First-principles data

a-Ti$_{0.50}$Si$_{0.50}$/Si interface model 21 with Se_Si in plane 3 (site 2, 4 Si in the first shell) | DFT-r2SCAN | volume added by the dopant 1.19 Å³ | energy left once the dopant is taken out 0.0015 eV | volume change left once the dopant is taken out, in size 0.30 Å³
Se replacing Si in the amorphous Ti$_{0.50}$(Si,Ge)0.50 contact film on Si$_{0.5}$Ge$_{0.5}$ (site 37, 6 Ti and 1 Si neighbors, wide sample 9) | DFT-r2SCAN | volume added by the dopant 5.01 Å³ | energy left once the dopant is taken out 0.0019 eV | volume change left once the dopant is taken out, in size 0.12 Å³
B for Si in plane 3 (site 4, with 4 Si as neighbours) at a contact of amorphous Ti0.50Si0.50 on Si, sample 14 | DFT-r2SCAN | volume added by the dopant -10.2 Å³ | energy left once the dopant is taken out 0.00017 eV | volume change left once the dopant is taken out, in size 0.25 Å³
sample 10 of the Si/amorphous Ti$_{0.50}$Si$_{0.50}$ junction with Si replaced by Sn at site 1 of the film (neighbour shell of 1 Ti and 3 Si) | DFT-r2SCAN | volume added by the dopant 7.18 Å³ | energy left once the dopant is taken out 0.00039 eV | volume change left once the dopant is taken out, in size 0.0098 Å³
In impurity occupying the Si site with 1 Ti, 1 Ge and 3 Si neighbours at the interface between Si$_{0.5}$Ge$_{0.5}$ and amorphous Ti$_{0.50}$(Si,Ge)0.50 (plane 1, site 2, wide sample 9) | DFT-r2SCAN | volume added by the dopant 6.05 Å³ | energy left once the dopant is taken out 0.00085 eV | volume change left once the dopant is taken out, in size 0.21 Å³
Ga-for-Ge substitution at site 4 in plane 1 of the a-Ti$_{0.50}$(Si,Ge)0.50-on-Si$_{0.5}$Ge$_{0.5}$ contact (coordination 3 Ti + 2 Ge + 1 Si, sample 9) | DFT-r2SCAN | volume added by the dopant -2.62 Å³ | energy left once the dopant is taken out 0.0014 eV | volume change left once the dopant is taken out, in size 0.10 Å³
P for Si in the film (site 4, with 5 Ti and 3 Si as neighbours) at a contact of amorphous Ti0.50Si0.50 on Si, sample 14 | DFT-r2SCAN | volume added by the dopant -0.194 Å³ | energy left once the dopant is taken out -0.00012 eV | volume change left once the dopant is taken out, in size 0.21 Å³
substitutional Sb on Si site 6 (4 Ti, 1 Ge and 1 Si neighbors) in the amorphous Ti$_{0.50}$(Si,Ge)0.50 contact layer on Si$_{0.5}$Ge$_{0.5}$ (sample 12) | DFT-r2SCAN | volume added by the dopant 10.5 Å³ | energy left once the dopant is taken out 0.00076 eV | volume change left once the dopant is taken out, in size 0.055 Å³
a-Ti$_{0.33}$Si$_{0.67}$/Si interface model 2 with Ga_Si in plane 2 (site 1, 4 Si in the first shell) | DFT-r2SCAN | volume added by the dopant 0.638 Å³ | energy left once the dopant is taken out 0.00015 eV | volume change left once the dopant is taken out, in size 0.46 Å³
a-Ti$_{0.50}$Si$_{0.50}$/Si interface model 17 with Sb_Si in plane 3 (site 1, 4 Si in the first shell) | DFT-r2SCAN | volume added by the dopant 9.23 Å³ | energy left once the dopant is taken out 0.00083 eV | volume change left once the dopant is taken out, in size 0.11 Å³
a-Ti$_{0.50}$Si$_{0.50}$/Si interface model 26 with As_Si in plane 3 (site 4, 4 Si in the first shell) | DFT-r2SCAN | volume added by the dopant 4.67 Å³ | energy left once the dopant is taken out 0.0010 eV | volume change left once the dopant is taken out, in size 0.37 Å³
As substituting for Ge in plane 1 (site 2, 2 Ge and 2 Si neighbors) at the a-Ti$_{0.50}$(Si,Ge)0.50/Si$_{0.5}$Ge$_{0.5}$ interface, sample 7 | DFT-r2SCAN | volume added by the dopant 0.715 Å³ | energy left once the dopant is taken out 5e-05 eV | volume change left once the dopant is taken out, in size 0.14 Å³
Sn for Ge in plane 4 (site 5, with 1 Ge and 3 Si as neighbours) at a contact of amorphous Ti0.50(Si,Ge)0.50 on Si0.5Ge0.5, wide sample 3 | DFT-r2SCAN | volume added by the dopant 5.32 Å³ | energy left once the dopant is taken out -0.00055 eV | volume change left once the dopant is taken out, in size 0.097 Å³
a-Co$_{0.50}$Si$_{0.50}$/Si interface model 1 with As_Si in plane 4 (site 1, 4 Si in the first shell) | DFT-r2SCAN | volume added by the dopant 1.41 Å³ | energy left once the dopant is taken out 0.00060 eV | volume change left once the dopant is taken out, in size 0.19 Å³
B for Si in the film (site 2, with 2 Ti, 1 Ge and 2 Si as neighbours) at a contact of amorphous Ti0.33(Si,Ge)0.67 on Si0.5Ge0.5, sample 2 | DFT-r2SCAN | volume added by the dopant -8.53 Å³ | energy left once the dopant is taken out -0.00084 eV | volume change left once the dopant is taken out, in size 0.099 Å³
In dopant occupying Si site 4 in plane 2 of an amorphous Ti$_{0.50}$Si$_{0.50}$ contact to Si (1 Ti and 4 Si nearest neighbors, sample 19) | DFT-r2SCAN | volume added by the dopant 7.42 Å³ | energy left once the dopant is taken out 0.00047 eV | volume change left once the dopant is taken out, in size 0.0089 Å³